Within r2SCAN+rVV10, the (101) surface of Nb2Cr2C3 [C2/m] is found to have an E_vac − E_F of 3.90 eV. The (103) facet of BaMg5Cu2 [Immm] was studied in r2SCAN meta-GGA, where its E_vac − E_F equals 3.21 eV. The (112) surface of SrMg6Al2 [P4/mmm] was studied in r2SCAN+rVV10, where its E_vac − E_F equals 3.83 eV. Within DFT (PBEsol), the (110) facet of Li4TaO5 [I4/m] is found to have an E_vac − E_F of 6.02 eV. The (0001) facet of Tm5MgIn3 [P63/mcm] was studied in r2SCAN meta-GGA, where its E_vac − E_F equals 3.05 eV. Within r2SCAN meta-GGA, the (112) facet of Ta2Si [I4/mcm] is found to have an E_vac − E_F of 4.08 eV. Within r2SCAN+rVV10, the (01-18) facet of Ti4CN3 [R-3m] is found to have an E_vac − E_F of 3.10 eV. The (10-13) facet of MgV2Ru3 [P-3m1] was studied in r2SCAN meta-GGA, where its E_vac − E_F equals 4.36 eV. The (001) facet of CaZr2Rh3 [P4/mmm] was studied in r2SCAN meta-GGA, where its E_vac − E_F equals 2.09 eV. Within r2SCAN meta-GGA, the (11-23) surface of Mg2RhCu3 [R-3m] is found to have an E_vac − E_F of 4.11 eV. Within r2SCAN+rVV10, the (201) facet of YPt2Ge [Pnma] is found to have an E_vac − E_F of 4.15 eV. Within rev-vdW-DF2, the (010) facet of AcTe3 [Cmcm] is found to have an E_vac − E_F of 5.38 eV. The (001) facet of ThCr2Si2C [P4/mmm] (NM calculation) was studied in DFT-LDA, where its E_vac − E_F equals 2.97 eV. Within r2SCAN+rVV10, the (102) facet of Ru2TaGe [I4/mmm] is found to have an E_vac − E_F of 4.33 eV. Within r2SCAN meta-GGA, the (113) facet of Fe4AlSi3 [P4/mmm] (NM calculation) is found to have an E_vac − E_F of 4.56 eV. The (221) facet of L12 VPd3 was studied in r2SCAN meta-GGA, where its E_vac − E_F equals 4.49 eV. Within r2SCAN meta-GGA, the (210) facet of Heusler LiNi2Ge (NM calculation) is found to have an E_vac − E_F of 3.85 eV. Within r2SCAN+rVV10, the (013) facet of CuPtSbS2 [Pnma] is found to have an E_vac − E_F of 5.07 eV. The (30-1) surface of GaHf6N3 [P21/m] was studied in DFT-LDA, where its E_vac − E_F equals 4.21 eV. The (102) facet of Er2SbSe [Pmmn] was studied in r2SCAN meta-GGA, where its E_vac − E_F equals 3.14 eV. The (0001) facet of Ta3Te2 [P-3m1] was studied in r2SCAN+D4, where its E_vac − E_F equals 4.60 eV. Within r2SCAN meta-GGA, the (210) facet of ZrMoSi [Pnma] is found to have an E_vac − E_F of 4.32 eV. The (100) surface of SrRhBi2 [P4/nmm] was studied in r2SCAN+rVV10, where its E_vac − E_F equals 3.58 eV. Within r2SCAN meta-GGA, the (211) facet of Cr2Ir [Fd-3m] (NM calculation) is found to have an E_vac − E_F of 4.32 eV.